Formula, Symmetry, Case, Theory, Remark, Result
baddeleyite (zirconium oxide), -, Ti_{Zr}–O_{i} complex, HSE06, the host may rearrange around Ti_Zr–O_i(-3), total magnetic moment in charge state -3 1 Bohr magnetons
MgZnSe2, "Cm, no. 8", "substitutional vanadium impurity at the Mg site, site 2a at 0.25 0 0.74", r²SCAN+rVV10 with HSE06 band edges, -, photoluminescence linewidth at 300 K for recombination of a valence-band hole with the defect in charge state 0 0.38 eV
cubic gallium monoarsenide, -, Se_{As}–Zn_{Ga} complex, HSE06, -, total magnetic moment in charge state 0 0 Bohr magnetons
bixbyite In2O3, Ia-3, C on O's site next to Zr on In's site, PBE0, C_O–Zr_In(+2) has rearranged away from the named sites, metastable (3+/2+) defect level above the top of the valence band 2.29 eV; metastable (2+/+) defect level above the top of the valence band 2.91 eV
Sr2RuGa, R3m, -, r²SCAN+rVV10, -, net spin moment 0.00 Bohr magnetons per atom
CoV2Se4 (20-1) surface, "C2/m, no. 12", Se termination above VSe, r2SCAN, -, direction-averaged surface stress (tensile positive) 1.1 N/m
Zn5TeSe4, "I-4m2, no. 119", F_{Te}, HSE06, -, (+/-) defect level above the top of the valence band 1.54 eV; (+/-) defect level below the bottom of the conduction band 0.53 eV
AgCuInGaTe4, I-4, Cu vacancy, r²SCAN+rVV10 with HSE06 band edges, -, (0/-) defect level above the top of the valence band 0.03 eV; (0/-) defect level below the bottom of the conduction band 1.08 eV